Al8C3N4 (R3m) by mBJ → computed TB-mBJ direct–fundamental bandgap difference ΔE_g 0.79 eV
CaMgSnS4 (Pnma, No. 62) by mBJ → computed TB-mBJ direct–fundamental bandgap difference ΔE_g 0.08 eV